crystal, case, theory, remark, result
reduced-density amorphous InGaZnO4 (ρ = 5.53 g cm⁻³), "O atom (neighbours In at 2.07 Å (which has 4 O), Zn at 2.21 Å (5 O), In at 2.27 Å (5 O), In at 2.30 Å (4 O); 2.76 Å from the defect) at an O vacancy (charge +1; the missing O was bonded to 1 In, 1 Ga and 1 Zn; nearest metals In at 2.3 Å, Zn at 2.3 Å, Ga at 2.6 Å, Zn at 3.2 Å and Zn at 3.4 Å)", r²SCAN, a learned potential made the glass; it may ionize in a larger cell, net s spin on the atom (in its PAW sphere) 0.010 electrons; net p spin on the atom (in its PAW sphere) 0.064 electrons
"near-interface regular Zn–O bond, a-Al2O3 on a-InGa3Zn2O8", "1.6 Å into the amorphous InGa3Zn2O8 from interface 1, total charge 0, reaction: Zn-O + H2O → Zn-OH + H-O", r²SCAN+rVV10 + transition-state theory with a kT/h prefactor, one path at one site in one model; the bonds that change differ from those named; not checked against measurements, log10 of the zero-point-corrected forward rate per second (at 125 °C) 4.2; log10 of the zero-point-corrected forward rate per second (at 400 °C) 8.0; log10 of the zero-point-corrected reverse rate per second (at 125 °C) 8.3; log10 of the zero-point-corrected reverse rate per second (at 400 °C) 10.4
isolated neutral Al–Os atom pair, "zero of energy at infinitely separated atoms, lowest electronic state obtained", scalar-relativistic MP2, "not checked against measurements; lacks spin-orbit coupling, which matters here", interaction energy (1.5 Å apart) 11.17 eV; interaction energy (1.6 Å apart) 6.133 eV; interaction energy (1.8 Å apart) 0.532 eV; interaction energy (2 Å apart) -1.858 eV; interaction energy (2.2 Å apart) -2.148 eV
gas-phase reaction [Al(nPr)3]2 → 2 Al(nPr)3, -, ωB97M(2)//PBE0-D3(BJ), -, dissociation enthalpy at 298 K 78.3 kJ/mol
unpassivated Cu(110) surface, "reaction MoCl5 → MoCl4* + Cl* (dissociative adsorption), A = 1.08 nm² per surface cell", transition-state theory on RPBE//r²SCAN+rVV10, r2SCAN+rVV10 missed its lab check on barriers, "log10 of the rate constant of crossing the barrier in s⁻¹ (from the adsorbed state, 100 °C) 9.0; log10 of the rate constant of crossing the barrier in s⁻¹ (from the adsorbed state, 200 °C) 9.9; log10 of the rate constant of crossing the barrier in s⁻¹ (from the adsorbed state, 300 °C) 10.4; log10 of the rate constant of crossing the barrier in s⁻¹ (from the adsorbed state, 400 °C) 10.8"
"the aqueous cleavage of the Zn-O bond of Zn(OH)(H2O)2-OZn(OH)(H2O)2 (a cluster model of an oxide of In, Ga, Zn or Sn, such as IGZO or ITO) by HF2⁻ with NH4⁺", "3 further explicit waters, etchant at 1 mol/L, its parts already together, a path on which the metal first binds the new group", PBE0-D3(BJ)/SMD//B3LYP-D4, "this method missed its lab check; the metal has fewer neighbors than in many solids, so may react far more easily than its film; the metal may hold too few waters; ωB97M-V's barriers on metals are below measured ones; forms with a further bridge, which can be much lower, were left out", "Gibbs energy barrier at 25 °C (largest rise from the reactants or any minimum reached first, even off the path) 38.6 kJ/mol; log10 of the Eyring rate per bond in s⁻¹ (25 °C, 1 mol/L of preassociated etchant) 6.0"
aqueous cleavage of the Ga-O bond of [Ga(OH)3-OSi(OH)3]⁻ (a cluster model of a silicate of Ga) by H2O2 (keeping its O-O bond), "3 extra explicit H2O, [etchant] = 1 M, incoming ligand coordinates to the metal first", LC-ωPBE-D3(BJ)/SMD//B3LYP-D4, "this method missed its lab check; includes the metal's uptake of water; the metal may hold too few waters; forms with a further bridge, which can be much lower, were left out", Gibbs energy of the product complex relative to the separated reactants (25 °C) 20.2 kJ/mol
Ti-O bond breaking by H3PO4(aq) in TiO2 modeled as a TiF3-OTi(OH)3 cluster, "3 extra explicit H2O, [etchant] = 1 M, incoming ligand coordinates to the metal first", ωB97M-V/SMD//B3LYP-D4, "this method missed its lab check; includes the metal's uptake of water; the metal may hold too few waters; forms with a further bridge, which can be much lower, were left out", Gibbs energy of the product complex relative to the separated reactants (25 °C) 2.1 kJ/mol
gaseous MoCl4(NEtMe)⁺, cation of: tetrachloro(ethylmethylamido)molybdenum, ωB97M-V//ωB97X-D3(BJ), the ion is at best metastable, ground-state spin multiplicity 1
a Si dangling bond (backed by three Si) near the interface of SiO2 on Si(001) (model 3), "0.8 Å into the Si from interface 2, total charge 0, reaction: Si• + H2 → Si-H + H", LC-ωPBE, one path at one site in one model; the same calculation in HSE06 missed its lab check, energy of the initial state relative to the neutral dangling bond alone and H2 in the gas 0.30 eV; energy of the transition state relative to the neutral dangling bond alone and H2 in the gas 1.28 eV; reaction energy from separated reactants to separated products 1.03 eV
SiCl4 adsorbed on bare β-Mo2N(001), "coverage 0.69 per nm², intact", rev-vdW-DF2, "partly dissociated, with a bond stretched by over 18%; the surface is metastable, as it has a lower form; at best metastable, as a reacted form is lower in r2SCAN+rVV10", shortest bond from adsorbate Cl to surface Mo 2.52 Å
gas-phase reaction Ta(NMe2)5 + H2 → TaH(NMe2)4 + HNMe2, -, r²SCAN-D4//PBE0-D3(BJ), not checked against measurements, "activation enthalpy at 298 K (one step, from separated reactants) 84.4 kJ/mol"